Simulation summary

When a PbSnO$_{3}$/SrSnO$_{3}$ heterostructure, coherently strained to (001)-oriented SrSnO$_{3}$ is calculated with a dielectric-dependent hybrid with spin–orbit coupling (remark: this method failed a lab check: barrier for electrons), the electron barrier from the first layer into the second is 0.040 eV.
We ran r2SCAN+rVV10 on LaRh$_{2}$(110) (Fd$\bar{3}$m)/AlN(11$\bar{2}$0) (P6$_{3}$mc) and found that its shortest distance across is 2.14 Å and its interface dipole is -0.41 eV.
We ran r2SCAN+rVV10 with HSE06 band edges on TaB$_{2}$(10$\bar{1}$1) (P6/mmm)/Zn$_{2}$SiO$_{4}$(21$\bar{3}$1) (R$\bar{3}$) (remark: this method failed a lab check: a barrier's change between two metals on one substrate) and found that its electron barrier is 1.45 eV and its hole barrier is 3.40 eV.
We ran r2SCAN with HSE06 band edges on a Zr$_{3}$Cu$_{4}$Si$_{2}$/diamond(111) Schottky contact (remark: this method failed its lab check) and found that its electron barrier is 3.99 eV and its hole barrier is 1.31 eV.
We ran r2SCAN with HSE06 band edges on a Hf$_{2}$Si/Si(110) Schottky contact, with Te segregation (remark: this method failed its lab check) and found that its electron barrier is 0.27 eV and its hole barrier is 0.85 eV.
When Pm-3m NiAl(110) on R-3m MgAl2Se4(0001) is calculated with r2SCAN+rVV10 with HSE06 band edges (remark: this method failed a lab check: a barrier's change between two metals on one substrate), the electron barrier is 1.08 eV and the hole barrier is 0.88 eV.
We ran r2SCAN meta-GGA on a PtBi/ZnTe(001) Schottky contact and found that its interface energy is 0.60 J/m².
When a β-Al$_{x}$In$_{1-x}$GaO$_{3}$ (x = 0.5)/β-Al$_{1.25}$In$_{0.5}$Ga$_{0.25}$O$_{3}$ heterostructure, coherently strained to (001)-oriented β-Al$_{0.5}$In$_{0.5}$GaO$_{3}$ is calculated with a dielectric-dependent hybrid with spin–orbit coupling, the electron barrier from the first layer into the second is 0.430 eV, the computed first layer's gap is 4.664 eV and the computed second layer's gap is 5.479 eV.
When Li$_{2}$Se(111) (Fm$\bar{3}$m)/Bi$_{2}$Se$_{3}$(0001) (R$\bar{3}$m) is calculated with r2SCAN+rVV10, the work of separation is 0.32 J/m², the shortest distance across is 2.69 Å and the interface dipole is -0.38 eV.
We ran r2SCAN+rVV10 on Sb$_{2}$Te(0001) (P$\bar{3}$m1)/AgAlTe$_{2}$(101) (I$\bar{4}$2d) (remark: this method failed a lab check: work of separation) and found that its work of separation is 0.27 J/m².
We ran r2SCAN with HSE06 band edges on HfSi on O-terminated diamond(001) (remark: this method failed its lab check) and found that its electron barrier is 3.01 eV and its hole barrier is 2.28 eV.
We ran r2SCAN meta-GGA on NiSi(010) film on Si(001) substrate, Er on the Ni site at the interface (1.69 x 10^14 cm^-2) (remark: another sort of site lies lower; a lone dopant may differ; an idealized interface; this method failed its lab check) and found that its energy relative to the main interface site (as an interstitial, in the interior of Si) is 3.13 eV, its energy relative to the main interface site (in place of Si, in the second atomic layer of NiSi) is -0.54 eV, its energy relative to the main interface site (in place of Ni, in the second atomic layer of NiSi) is 0.00 eV, its energy relative to the main interface site (in place of Ni, in the third atomic layer of NiSi) is 1.06 eV, its energy relative to the main interface site (in place of Si, in the third atomic layer of NiSi) is -0.66 eV and its energy relative to the main interface site (in place of Ni, in the interior of NiSi) is 2.06 eV.
When an AuAl$_{2}$/β-Ga$_{2}$O$_{3}$(001) Schottky contact is calculated with r2SCAN meta-GGA, the interface energy is -2.36 J/m².
When W in place of Ni at the interface of NiSi2(110) on Si(110) (1.59×10¹⁴ per cm²) is calculated with r2SCAN meta-GGA (remark: another sort of site lies lower; a nearly equal site gives another shift; an idealized interface; this method failed its lab check), the segregation energy (from the interior of NiSi2) is 0.24 eV and the shift of the electron barrier (doped less clean) is 0.00 eV.
When crystalline VC/HfSiO$_{4}$, with 7 O/nm² at the interface is calculated with r2SCAN meta-GGA (remark: a learned potential made the glass; this method failed its lab check), the effective work function is 4.923 eV.
We ran r2SCAN+rVV10 on PbZrO$_{3}$(001) (Pbam)/BeTe(110) (F$\bar{4}$3m) and found that its work of separation is 0.68 J/m², its shortest distance across is 1.51 Å and its interface dipole is -0.92 eV.
We ran r2SCAN+rVV10 on the interface between W(110) and ZnTiO$_{3}$(0001) (ilmenite structure) (remark: this method failed a lab check: a work of adhesion's change between two substrates) and found that its work of separation is 1.59 J/m², its work of adhesion (at most twice the metal's surface energy) is 1.59 J/m² and its contact angle is 126 degrees.
When crystalline AgRh/HfO$_{2}$ is calculated with r2SCAN meta-GGA (remark: a learned potential made the glass), the work function of the parted electrode is 4.854 eV and the unrelaxed work of separation is 1.073 J/m².
When I4/mmm ZrAl3(001) on P4/nmm ThOTe(001) is calculated with r2SCAN+rVV10 (remark: this method failed a lab check: work of separation), the work of separation is 0.95 J/m².
We ran r2SCAN meta-GGA on crystalline Ni$_{3}$Ir/ZrO$_{2}$, with 7 O/nm² at the interface (remark: a learned potential made the glass) and found that its work function of the parted electrode is 6.291 eV and its unrelaxed work of separation is 1.952 J/m².
We ran r2SCAN meta-GGA on an Al/N-terminated diamond(110) Schottky contact and found that its interface energy is 3.95 J/m².
When WSi$_{2}$(001) (I4/mmm)/IrGe$_{4}$(10$\bar{1}$1) (P3$_{1}$21) is calculated with r2SCAN+rVV10, the work of separation is 3.12 J/m², the shortest distance across is 2.37 Å and the contact potential is 0.00 eV.
When a Ni$_{2}$Ge/diamond(001) Schottky contact is calculated with r2SCAN with HSE06 band edges (remark: this method failed its lab check), the electron barrier is 4.67 eV and the hole barrier is 0.62 eV.
When Ru$_{3}$Ni/SiO$_{2}$ is calculated with r2SCAN meta-GGA (remark: a learned potential made the glass), the effective work function is 4.393 eV, the work function of the parted electrode is 4.644 eV and the unrelaxed work of separation is 0.896 J/m².